compound; system; theory; remark; result
SiF₃-SiH₃ + CH3CO3H + HF in water, oxidation at the Si-Si bond (cluster model of silicon); nonconcerted oxidation, 3 additional explicit H₂O, 1 M preformed etchant complex; ωB97M-V/SMD//B3LYP-D4; "this method missed its lab check; the change with temperature is unreliable"; "Gibbs free energy of activation ΔG‡ at 80 °C for the greatest climb from the reactants or any previously reached minimum 60.8 kJ mol⁻¹; log10 of the per-bond transition state theory rate in s⁻¹ at 80 °C with 1 M preformed etchant complex 3.9"
aqueous-phase scission of the aluminum–nitrogen bond in AlCl₂(H₂O)-NHAl(OH)₂(H₂O) (a molecular model for AlN) by the HF₂⁻ ion; 3 additional explicit water molecules, 1 M etchant, pathway in which the metal first binds the incoming group; ωB97M-V/SMD//B3LYP-D4; "this method missed its lab check; the change with temperature is unreliable; the metal has fewer neighbors than in many solids, so may react far more easily than its film; the metal may hold too few waters; ωB97M-V's barriers on metals are below measured ones; forms with a further bridge, which can be much lower, were left out"; "Gibbs free energy of activation ΔG‡ at 80 °C for the greatest climb from the reactants or any previously reached minimum 44.0 kJ mol⁻¹; log₁₀(k_TST/s⁻¹) per bond (80 °C, [etchant] = 1 M) 6.4"
Si(NH₂)(OH)₂-NH₂ + 2 HF reaction in water (Si–N cleavage, silicon nitride cluster model); explicit solvation by 3 extra waters, 1 molar etchant in preassociated form, associative channel; ωB97M-V/SMD//B3LYP-D4; "this method missed its lab check; the change with temperature is unreliable; ωB97M-V's Si-N barriers are far below those from measured etch rates"; "Gibbs free energy of activation ΔG‡ at 80 °C for the greatest climb from the reactants or any previously reached minimum 39.1 kJ mol⁻¹; log10 of the per-bond transition state theory rate in s⁻¹ at 80 °C with 1 M preformed etchant complex 7.1"
the aqueous cleavage of the Hf-O bond of HfF3-OSi(OH)3 (a cluster model of a silicate of Hf) by HCl; 3 further explicit waters, etchant at 1 mol/L, its parts already together, a path on which the metal first binds the new group; ωB97M-V/SMD//B3LYP-D4; "this method missed its lab check; the change with temperature is unreliable; the metal has fewer neighbors than in many solids, so may react far more easily than its film; the metal may hold too few waters; ωB97M-V's barriers on metals are below measured ones; forms with a further bridge, which can be much lower, were left out"; "Gibbs free energy of activation ΔG‡ at 80 °C for the greatest climb from the reactants or any previously reached minimum 40.3 kJ mol⁻¹; log10 of the per-bond transition state theory rate in s⁻¹ at 80 °C with 1 M preformed etchant complex 6.9"